Relaxed structures from a DFT study of Te on Sb's site at the Sb core of the 30° Shockley partial in AlSb (F-43m)

They can include metastable forms and reference structures, such as a clean host or a free molecule. Learned potentials proposed many of the starting structures, and made any amorphous part.

The defect in the dipole's cell (Al288Sb287Te, charge +1), relaxed in r2SCAN:
576
Lattice="23.3494 -21.4254 1.0394 22.1577 21.4254 -0.9375 0 0 17.4789" pbc="T T T"
Sb 13.611 10.256 -0.399
Al 16.158 11.135 -0.26
Al 31.293 11.135 -0.33
Sb 18.734 6.687 -0.207
Sb 26.31 6.668 -0.178
Al 21.267 7.567 -0.175
Al 28.826 7.552 -0.238
Sb 21.231 10.239 -0.19
Sb 28.79 10.224 -0.242
Al 23.758 11.123 -0.185
Sb 16.183 13.814 -0.234
Al 18.724 14.699 -0.156
Al 26.273 14.686 -0.18
Sb 23.872 3.105 -0.09
Al 18.819 4.018 -0.136
Al 26.388 3.996 -0.118
Sb 23.755 13.798 -0.147
Sb 18.791 17.375 -0.064
Sb 26.298 17.363 -0.098
Al 24.004 0.434 0.041
Al 21.329 18.282 -0.038
Al 16.596 0.445 0.053
Sb 14.141 -0.5 0.17
Al 14.146 -3.193 0.307
Al 29.27 -3.117 0.254
Sb 31.91 -7.557 0.422
Sb 34.464 -3.908 0.416
Al 11.683 -6.875 0.5
Al 34.443 -6.61 0.524
Sb 11.71 -4.241 0.509
Sb 9.134 -7.634 0.642
Al 6.641 -3.155 0.771
Al 37.025 -3.064 0.91
Sb 6.699 -0.459 0.93
Al 4.248 0.485 1.041
Sb 44.9 -0.462 1.165
Al 42.399 0.447 1.231
Sb 4.615 3.142 1.314
Sb 37.193 -0.405 1.366
Al 7.179 4.019 1.396
Sb 7.236 6.695 1.491
Al 37.578 4.078 1.616
Sb 37.619 6.74 1.655
Al 9.786 7.545 1.702
Sb 12.45 3.067 1.827
Sb 35.072 3.257 1.809
Al 32.586 7.616 1.804
Sb 32.567 10.277 1.83
Al 12.343 11.178 1.763
Sb 14.916 6.69 1.875
Sb 30.094 6.677 1.938
Sb 17.432 10.25 1.938
Sb 10.434 -0.673 2.005
Al 14.975 4.019 1.966
Al 30.16 4.001 2.004
Sb 22.528 6.672 2.019
Al 17.456 7.576 1.965
Al 25.051 7.556 2.008
Sb 25.013 10.229 1.996
Al 19.968 11.133 1.994
Al 27.532 11.111 1.951
Sb 19.979 13.808 2.032
Sb 27.52 13.784 1.986
Al 22.507 14.698 2.049
Sb 32.74 -0.453 2.12
Sb 20.079 3.114 2.074
Sb 27.653 3.106 2.07
Al 22.604 4.001 2.083
Sb 22.56 17.374 2.141
Al 25.082 18.281 2.115
Sb 25.303 -0.459 2.221
Al 20.247 0.446 2.248
Al 27.815 0.435 2.182
Sb 17.739 -0.452 2.303
Al 12.817 0.437 2.269
Sb 20.401 -18.298 2.395
Al 22.918 -17.39 2.358
Sb 22.989 -14.714 2.441
Sb 22.929 -4.015 2.378
Al 17.881 -3.128 2.408
Al 25.451 -3.128 2.382
Al 17.97 -13.806 2.506
Al 25.513 -13.82 2.452
Sb 17.975 -11.135 2.534
Sb 25.543 -11.144 2.482
Al 28.073 -10.256 2.53
Al 20.491 -10.249 2.485
Sb 20.47 -7.576 2.468
Sb 28.07 -7.58 2.5
Al 22.989 -6.688 2.45
Sb 15.381 -4.037 2.509
Sb 30.564 -4.01 2.481
Al 33.09 -3.075 2.532
Al 15.421 -6.714 2.554
Al 30.602 -6.685 2.582
Al 10.397 -3.292 2.622
Al 35.055 0.718 2.618
Sb 33.167 -11.183 2.685
Al 12.934 -10.293 2.675
Sb 12.92 -7.628 2.711
Sb 35.715 -7.553 2.741
Al 7.872 -6.761 2.841
Sb 7.883 -4.095 2.904
Al 38.266 -6.699 2.981
Al 8.158 0.458 3.003
Sb 38.324 -4.021 3.07
Al 40.887 -3.143 3.169
Sb 3.081 -0.461 3.234
Al 0.587 0.458 3.298
Sb 41.151 -0.474 3.397
Al 38.654 0.399 3.502
Sb 8.499 3.084 3.562
Sb 38.802 3.101 3.75
Al 11.069 3.918 3.941
Sb 11.076 6.619 3.915
Al 36.366 7.608 3.861
Al 33.869 4.177 4.005
Sb 33.828 6.817 3.996
Al 13.609 7.563 4.034
Sb 13.612 10.254 3.972
Al 31.308 11.134 4.036
Al 28.834 7.565 4.128
Sb 28.797 10.237 4.126
Al 16.154 11.142 4.111
Sb 16.174 13.823 4.141
Sb 16.257 3.114 4.184
Sb 31.426 3.106 4.176
Al 18.795 4.006 4.238
Al 26.389 3.997 4.249
Sb 18.727 6.678 4.163
Sb 26.32 6.671 4.189
Al 21.26 7.563 4.197
Sb 21.232 10.238 4.179
Al 23.759 11.126 4.185
Sb 23.766 13.803 4.221
Al 18.715 14.701 4.219
Al 26.288 14.694 4.188
Al 31.521 0.41 4.33
Sb 23.876 3.108 4.277
Sb 18.772 17.377 4.318
Sb 26.34 17.375 4.268
Al 21.307 18.281 4.338
Sb 21.539 -0.454 4.421
Sb 29.02 -0.461 4.412
Al 24.044 0.439 4.398
Sb 24.167 -18.29 4.535
Al 26.702 -17.383 4.548
Al 16.41 0.449 4.451
Al 19.144 -17.4 4.597
Sb 26.778 -14.708 4.638
Al 21.727 -13.822 4.634
Sb 24.256 -7.579 4.644
Sb 19.151 -4.02 4.59
Sb 26.729 -4.022 4.59
Al 21.662 -3.126 4.554
Al 29.255 -3.122 4.631
Sb 13.882 -0.472 4.573
Sb 19.211 -14.72 4.674
Al 29.314 -13.819 4.707
Sb 21.747 -11.145 4.667
Sb 29.357 -11.138 4.726
Al 16.719 -10.258 4.731
Al 24.27 -10.254 4.664
Sb 16.697 -7.588 4.723
Al 19.208 -6.694 4.655
Al 26.784 -6.695 4.671
Al 14.098 -3.146 4.68
Sb 14.213 -11.161 4.827
Al 31.898 -10.252 4.845
Sb 31.916 -7.558 4.788
Sb 34.483 -3.906 4.78
Al 11.624 -6.702 4.878
Al 34.45 -6.609 4.89
Sb 11.59 -4.002 4.893
Sb 9.129 -7.621 5.011
Al 6.706 -3.16 5.136
Sb 6.973 -0.476 5.239
Al 35.116 0.717 5.234
Al 37.066 -3.098 5.259
Al 4.443 0.455 5.373
Sb 44.82 -0.462 5.559
Al 42.321 0.45 5.637
Sb 37.431 -0.473 5.714
Sb 4.637 3.127 5.676
Al 7.187 4.009 5.74
Sb 7.245 6.689 5.849
Al 37.606 4.08 5.955
Sb 37.628 6.742 6.025
Sb 35.116 3.234 6.133
Al 9.788 7.556 6.059
Al 12.342 11.182 6.129
Sb 12.399 3.047 6.213
Sb 14.9 6.669 6.243
Al 32.58 7.626 6.207
Sb 32.564 10.285 6.214
Al 14.944 3.988 6.333
Al 30.148 4.006 6.342
Sb 30.088 6.682 6.308
Al 17.442 7.564 6.331
Sb 17.428 10.241 6.303
Al 27.531 11.107 6.322
Sb 20.083 3.115 6.437
Sb 27.644 3.107 6.441
Sb 22.531 6.672 6.386
Al 25.053 7.555 6.373
Sb 25.012 10.227 6.365
Al 19.965 11.126 6.361
Sb 19.982 13.802 6.396
Sb 27.514 13.778 6.362
Al 22.51 14.697 6.413
Sb 32.961 -0.392 6.473
Al 22.607 4 6.451
Sb 22.567 17.373 6.499
Al 25.089 18.284 6.469
Sb 17.762 -0.456 6.598
Sb 25.271 -0.462 6.613
Al 20.263 0.447 6.579
Al 27.772 0.435 6.584
Al 22.907 -17.389 6.729
Sb 20.385 -18.297 6.768
Sb 22.984 -14.713 6.811
Al 25.509 -13.813 6.821
Sb 20.467 -7.575 6.845
Al 22.986 -6.69 6.824
Sb 15.379 -4.039 6.845
Sb 22.924 -4.017 6.755
Sb 30.59 -3.989 6.844
Al 17.88 -3.129 6.761
Al 25.445 -3.131 6.756
Al 12.661 0.428 6.81
Al 17.976 -13.803 6.874
Sb 17.976 -11.132 6.91
Sb 25.545 -11.137 6.851
Al 20.492 -10.248 6.858
Al 28.077 -10.248 6.9
Sb 28.08 -7.57 6.869
Al 15.425 -6.715 6.908
Al 30.616 -6.671 6.947
Al 33.122 -3.041 6.889
Al 12.934 -10.296 7.01
Sb 12.924 -7.633 7.005
Sb 33.167 -11.176 7.054
Sb 35.711 -7.55 7.113
Al 7.866 -6.772 7.219
Al 10.371 -3.285 7.194
Sb 7.862 -4.11 7.31
Al 38.259 -6.693 7.362
Sb 38.306 -4.013 7.468
Sb 3.123 -0.455 7.526
Al 40.866 -3.132 7.552
Al 0.624 0.459 7.614
Al 7.999 0.483 7.553
Sb 10.367 -0.666 7.807
Sb 41.058 -0.456 7.82
Sb 8.457 3.113 7.948
Al 38.552 0.474 7.963
Sb 38.786 3.148 8.135
Al 36.362 7.614 8.227
Al 11.04 3.938 8.307
Al 33.868 4.055 8.348
Sb 11.064 6.633 8.284
Sb 13.612 10.257 8.339
Sb 33.853 6.727 8.354
Al 13.604 7.567 8.393
Al 31.293 11.135 8.409
Sb 16.278 3.115 8.543
Sb 31.391 3.133 8.534
Sb 18.733 6.687 8.528
Al 28.826 7.551 8.502
Sb 21.231 10.239 8.549
Sb 28.789 10.224 8.497
Al 16.157 11.137 8.477
Sb 16.184 13.816 8.505
Al 31.608 0.471 8.616
Al 18.804 4.016 8.601
Al 26.386 3.996 8.623
Sb 26.31 6.668 8.561
Al 21.265 7.566 8.564
Al 23.757 11.123 8.554
Sb 23.754 13.798 8.593
Al 18.724 14.7 8.583
Al 26.272 14.686 8.559
Sb 26.296 17.362 8.642
Sb 29.099 -0.451 8.746
Sb 23.869 3.105 8.65
Sb 18.791 17.376 8.675
Al 21.329 18.283 8.702
Sb 21.489 -0.453 8.801
Al 24.002 0.434 8.781
Al 16.573 0.458 8.789
Sb 24.172 -18.29 8.896
Al 26.705 -17.385 8.903
Al 21.646 -3.124 8.925
Sb 14.118 -0.488 8.878
Al 19.145 -17.394 8.975
Sb 19.211 -14.716 9.046
Sb 26.78 -14.71 8.998
Al 21.728 -13.821 9.006
Sb 21.753 -11.144 9.037
Al 24.275 -10.252 9.034
Sb 24.264 -7.577 9.013
Al 19.194 -6.69 9.027
Al 26.792 -6.689 9.038
Sb 19.132 -4.014 8.96
Sb 26.741 -4.014 8.956
Al 14.139 -3.173 9.043
Al 29.271 -3.117 8.993
Al 29.317 -13.828 9.065
Sb 29.356 -11.145 9.094
Al 16.705 -10.255 9.103
Sb 16.678 -7.579 9.097
Sb 14.19 -11.14 9.197
Al 31.894 -10.25 9.212
Sb 31.911 -7.557 9.16
Al 11.683 -6.874 9.239
Sb 11.711 -4.242 9.246
Sb 34.464 -3.907 9.155
Al 34.443 -6.609 9.263
Sb 9.134 -7.634 9.38
Al 6.639 -3.156 9.508
Al 37.026 -3.064 9.649
Sb 6.691 -0.461 9.664
Al 4.242 0.484 9.78
Sb 44.9 -0.462 9.904
Al 42.399 0.447 9.97
Sb 37.194 -0.405 10.105
Sb 4.6 3.142 10.057
Al 7.158 4.022 10.113
Sb 7.229 6.697 10.231
Al 37.579 4.078 10.355
Sb 37.619 6.74 10.395
Al 9.773 7.564 10.421
Sb 12.452 3.07 10.55
Sb 35.072 3.257 10.548
Al 32.587 7.616 10.544
Al 12.343 11.179 10.497
Sb 14.915 6.692 10.601
Sb 32.567 10.278 10.57
Sb 10.429 -0.677 10.732
Al 14.975 4.022 10.683
Al 30.16 4.001 10.744
Sb 30.094 6.677 10.678
Al 17.456 7.577 10.697
Al 25.05 7.556 10.747
Sb 25.012 10.229 10.735
Sb 17.432 10.251 10.675
Al 19.968 11.133 10.732
Al 27.531 11.111 10.691
Sb 27.52 13.783 10.725
Sb 20.073 3.114 10.81
Sb 27.653 3.106 10.809
Al 22.6 4 10.823
Sb 22.527 6.672 10.757
Sb 19.979 13.808 10.771
Al 22.507 14.698 10.788
Sb 32.741 -0.453 10.859
Al 27.815 0.434 10.921
Sb 22.559 17.374 10.881
Al 25.081 18.279 10.854
Sb 17.732 -0.451 11.032
Sb 25.303 -0.459 10.96
Al 12.807 0.44 10.987
Al 20.242 0.447 10.986
Sb 20.401 -18.298 11.134
Al 22.918 -17.39 11.097
Sb 22.929 -4.015 11.116
Al 17.878 -3.126 11.147
Al 25.451 -3.129 11.121
Sb 22.989 -14.715 11.18
Al 17.971 -13.807 11.245
Al 25.513 -13.821 11.189
Sb 25.543 -11.145 11.221
Al 20.492 -10.25 11.223
Sb 20.47 -7.576 11.206
Sb 28.07 -7.579 11.239
Al 22.99 -6.689 11.189
Sb 15.374 -4.025 11.246
Sb 30.564 -4.01 11.22
Sb 17.976 -11.136 11.273
Al 28.073 -10.255 11.267
Al 15.418 -6.706 11.294
Al 30.603 -6.686 11.32
Al 33.091 -3.076 11.272
Sb 33.163 -11.17 11.427
Al 12.935 -10.293 11.414
Sb 12.92 -7.628 11.45
Al 10.395 -3.292 11.356
Al 35.056 0.718 11.358
Sb 35.716 -7.552 11.48
Al 7.872 -6.762 11.579
Sb 7.883 -4.096 11.642
Al 38.266 -6.698 11.72
Al 8.155 0.442 11.732
Sb 38.325 -4.02 11.809
Al 40.887 -3.143 11.908
Sb 3.079 -0.462 11.974
Al 0.585 0.458 12.039
Sb 41.152 -0.474 12.137
Al 38.654 0.399 12.242
Sb 8.467 3.076 12.298
Sb 38.803 3.1 12.49
Al 10.998 3.984 12.552
Al 36.366 7.607 12.6
Al 33.869 4.177 12.744
Sb 11.071 6.657 12.656
Sb 33.828 6.816 12.735
Sb 13.612 10.258 12.711
Al 13.619 7.568 12.757
Al 16.156 11.142 12.848
Al 31.309 11.135 12.775
Sb 16.254 3.104 12.908
Sb 31.426 3.105 12.916
Sb 18.725 6.678 12.899
Sb 26.32 6.671 12.928
Al 21.261 7.563 12.936
Al 28.834 7.565 12.867
Sb 21.231 10.237 12.918
Sb 28.797 10.238 12.865
Al 23.758 11.125 12.924
Sb 16.174 13.823 12.88
Al 26.288 14.693 12.927
Sb 23.876 3.108 13.015
Al 18.8 4.007 12.979
Al 26.389 3.997 12.988
Sb 23.766 13.802 12.961
Al 18.715 14.701 12.959
Sb 26.339 17.374 13.008
Al 24.044 0.438 13.136
Al 31.521 0.41 13.069
Sb 18.772 17.376 13.058
Al 21.307 18.281 13.078
Sb 21.539 -0.455 13.157
Sb 29.02 -0.461 13.151
Al 16.423 0.441 13.191
Sb 24.163 -18.29 13.277
Al 19.145 -17.4 13.336
Al 26.695 -17.382 13.29
Sb 19.152 -4.021 13.326
Sb 26.729 -4.022 13.329
Al 21.663 -3.127 13.293
Sb 13.881 -0.458 13.299
Sb 19.212 -14.72 13.413
Sb 26.774 -14.707 13.379
Al 21.728 -13.823 13.373
Al 29.308 -13.814 13.443
Sb 21.748 -11.145 13.406
Al 24.271 -10.254 13.403
Sb 24.256 -7.579 13.383
Al 19.209 -6.695 13.393
Al 26.785 -6.695 13.41
Al 14.094 -3.145 13.424
Al 29.256 -3.122 13.37
Sb 29.354 -11.135 13.466
Al 16.718 -10.258 13.469
Sb 16.697 -7.587 13.46
Sb 31.915 -7.554 13.53
Sb 34.483 -3.906 13.52
Sb 14.213 -11.162 13.567
Al 31.893 -10.246 13.587
Al 11.625 -6.704 13.617
Al 34.45 -6.609 13.629
Sb 11.589 -4.002 13.628
Sb 9.129 -7.62 13.75
Al 6.706 -3.163 13.873
Al 37.067 -3.098 13.998
Sb 6.97 -0.477 13.974
Al 35.116 0.717 13.973
Al 4.439 0.453 14.113
Sb 44.82 -0.462 14.3
Al 42.321 0.45 14.378
Sb 4.634 3.127 14.419
Sb 37.431 -0.473 14.454
Al 7.179 4.021 14.481
Sb 7.237 6.696 14.589
Al 37.606 4.08 14.694
Sb 37.628 6.742 14.764
Al 9.775 7.564 14.808
Sb 35.116 3.234 14.873
Al 32.58 7.626 14.947
Al 12.343 11.181 14.871
Te 12.412 3.042 14.963
Sb 14.891 6.679 14.985
Sb 30.088 6.682 15.047
Sb 17.425 10.238 15.043
Sb 32.564 10.285 14.954
Al 15.05 4.015 15.087
Al 30.149 4.006 15.081
Sb 22.531 6.673 15.125
Al 17.451 7.56 15.072
Al 25.054 7.555 15.113
Sb 25.013 10.228 15.104
Al 19.964 11.123 15.101
Al 27.532 11.109 15.062
Sb 19.981 13.8 15.136
Sb 27.517 13.781 15.101
Sb 32.961 -0.392 15.212
Sb 20.086 3.114 15.176
Sb 27.644 3.107 15.179
Al 22.611 4.001 15.19
Al 22.509 14.695 15.153
Sb 22.567 17.372 15.238
Al 25.089 18.284 15.209
Sb 17.77 -0.462 15.336
Al 20.271 0.445 15.318
Al 27.772 0.434 15.322
Sb 25.271 -0.462 15.352
Sb 20.384 -18.296 15.509
Al 22.906 -17.388 15.472
Sb 22.925 -4.017 15.493
Al 17.885 -3.136 15.501
Al 25.446 -3.131 15.495
Sb 22.983 -14.712 15.552
Al 17.977 -13.804 15.612
Al 25.507 -13.811 15.563
Sb 17.977 -11.133 15.648
Sb 25.544 -11.136 15.591
Al 20.492 -10.249 15.597
Al 28.075 -10.247 15.641
Sb 20.468 -7.576 15.583
Sb 28.08 -7.569 15.609
Al 15.426 -6.719 15.646
Al 22.987 -6.69 15.563
Sb 15.383 -4.041 15.583
Sb 30.589 -3.988 15.584
Al 33.122 -3.041 15.629
Al 12.686 0.334 15.574
Al 12.934 -10.297 15.75
Sb 12.924 -7.634 15.745
Al 30.615 -6.669 15.689
Sb 33.165 -11.171 15.797
Sb 35.711 -7.55 15.853
Al 10.379 -3.287 15.93
Al 7.87 -6.769 15.959
Al 38.259 -6.693 16.102
Sb 7.866 -4.103 16.051
Sb 38.306 -4.014 16.208
Al 40.866 -3.132 16.292
Sb 3.125 -0.455 16.267
Al 7.989 0.481 16.287
Al 0.625 0.459 16.355
Sb 10.362 -0.658 16.557
Sb 41.057 -0.456 16.56
Al 38.551 0.474 16.703
Sb 8.461 3.11 16.679
Sb 38.786 3.148 16.875
Sb 11.073 6.627 17.017
Al 36.362 7.613 16.967
Al 11.022 3.938 17.12
Al 33.868 4.055 17.087
Sb 33.853 6.727 17.093
Al 13.611 7.567 17.154
Sb 16.288 3.105 17.309
Sb 31.391 3.133 17.273
Al 31.607 0.471 17.355
Sb 21.492 -0.454 17.541
Sb 29.098 -0.451 17.485
Sb 24.174 -18.29 17.637
Al 26.707 -17.384 17.648
Al 19.144 -17.394 17.715
Sb 26.779 -14.709 17.74
Al 21.728 -13.82 17.746
Sb 19.135 -4.017 17.701
Sb 26.741 -4.014 17.696
Al 21.649 -3.125 17.664
Sb 19.211 -14.715 17.786
Al 29.316 -13.826 17.813
Sb 21.752 -11.144 17.776
Sb 29.356 -11.144 17.835
Al 16.706 -10.258 17.841
Al 24.274 -10.251 17.775
Sb 16.68 -7.583 17.834
Sb 24.263 -7.576 17.752
Al 19.195 -6.692 17.766
Al 26.791 -6.688 17.779
Sb 14.19 -11.141 17.937
Al 31.893 -10.25 17.959
